DFT results

| Formula | Case | Method | Remark | Result |
|---|---|---|---|---|
| amorphous HfO2 with 6.7 OH/nm² | CF3C2H4SH adsorbed, 1.19 nm² surface unit cell, gas-phase pressure of 10 Pa | transition-state theory on ωB97M-V//r2SCAN+rVV10 | not checked against measurements; one patch of a glass that a learned potential made | log10 of the equilibrium fractional coverage by the intact molecule, ignoring reactions (250 °C) -4.1 |
| amorphous SiO2 with 4.1 OH/nm² | HfCl4 adsorbed on a full inhibitor layer of bis(dimethylamino)dimethylsilane (bound by SiMe2(NMe2)2 + H* → SiC4H12N* + C2H7N; 2.1 per nm²), less one molecule per cell,, 1.45 nm² surface unit cell, gas-phase pressure of 10 Pa | transition-state theory on rev-vdW-DF2//r2SCAN+rVV10 | not checked against measurements; one patch of a glass that a learned potential made; the reference layer relaxed to a lower form; the slab has a lower form; with estimated vibrations | log10 of the equilibrium fractional coverage by the intact molecule, ignoring reactions (250 °C) -5.9 |
| clean TiN(100) | (benzene)(1,3-cyclohexadiene)ruthenium adsorbed on a full inhibitor layer of acetic acid (bound by AcOH → C2H3O2* + ½ H2; 5.6 per nm²), less one molecule per cell,, 1.78 nm² surface unit cell, gas-phase pressure of 10 Pa | transition-state theory on r2SCAN+rVV10 | not checked against measurements; its electronic state is in doubt; with estimated vibrations | log10 of the equilibrium fractional coverage by the intact molecule, ignoring reactions (250 °C) -4.0 |
| bare Ru(0001) | tricarbonyl(trimethylenemethane)ruthenium adsorbed on a full inhibitor layer of 2,2,6,6-tetramethyl-3,5-heptanedione (enol) (bound by Hthd → C11H19O2* + ½ H2; 1.9 per nm²), less one molecule per cell,, 1.57 nm² cell, gas at 10 Pa | transition-state theory on optB88-vdW//r2SCAN+rVV10 | not checked against measurements; with estimated vibrations | log10 of the equilibrium fractional coverage by the intact molecule, ignoring reactions (250 °C) -2.3 |
| bare (110) face of tungsten | MoCl5 adsorbed on a full inhibitor layer of (dimethylamino)trimethylsilane (bound by SiMe3(NMe2) → SiC5H14N* + ½ H2; 2.0 per nm²), 1.48 nm² surface unit cell, gas-phase pressure of 10 Pa | transition-state theory on rev-vdW-DF2//r2SCAN+rVV10 | not checked against measurements; its electronic state is in doubt; the inhibitors move aside, over an unknown barrier; with estimated vibrations | log10 of the equilibrium fractional coverage by the intact molecule, ignoring reactions (400 °C) 0.0 |
| amorphous Si3N4, surface groups: 4.3 NH2/nm² + 4.3 NH/nm² | (cyclopentadienyl)tris(dimethylamido)hafnium adsorbed on a full inhibitor layer of butyltrihydroxysilane (bound by Si(nBu)(OH)3 + NH2* → SiC4H11O3* + NH3; 3.4 per nm²), 1.16 nm² surface unit cell, gas-phase pressure of 10 Pa | transition-state theory on HSE06-D3(BJ)//r2SCAN+rVV10 | not checked against measurements; one patch of a glass that a learned potential made; the slab has a lower form; with estimated vibrations | log10 of the equilibrium fractional coverage by the intact molecule, ignoring reactions (250 °C) -9.4 |
| bare (111) face of copper | tricarbonyl(trimethylenemethane)ruthenium adsorbed on a full inhibitor layer of benzenethiol (bound by PhSH → C6H5S* + ½ H2; 5.4 per nm²), less one molecule per cell,, 1.48 nm² surface unit cell, gas-phase pressure of 10 Pa | transition-state theory on optB88-vdW//r2SCAN+rVV10 | not checked against measurements; with estimated vibrations | log10 of the equilibrium fractional coverage by the intact molecule, ignoring reactions (250 °C) -9.2 |
| native oxide of tungsten, modeled as amorphous WO3 with 4.1 OH per nm² | MoO2Cl2 adsorbed on a full inhibitor layer of acetic acid (bound by AcOH + OH* → C2H3O2* + H2O; 3.4 per nm²), 1.46 nm² surface unit cell, gas-phase pressure of 10 Pa | transition-state theory on rev-vdW-DF2//r2SCAN+rVV10 | not checked against measurements; one patch of a glass that a learned potential made; with estimated vibrations | log10 of the equilibrium fractional coverage by the intact molecule, ignoring reactions (400 °C) -8.9 |